With DFT-r2SCAN, we obtain for an O atom (bonded to 3 Ga; 3.10 Å from the defect) at an O vacancy (charge 0; the missing O was bonded to 3 Ga; nearest metals Ga at 1.5 Å, Ga at 1.7 Å, Ga at 2.2 Å, Ga at 3.3 Å and Ga at 3.5 Å) in amorphous Ga2O3 (remark: not checked against measurements; a learned potential made the glass; with the core hole its sign may differ) an initial-state O 1s core-level shift (CLS) from the mean O binding energy in the defect-free film of 0.04 eV and a change in the atom's initial-state O 1s binding energy on introducing the defect of -0.07 eV.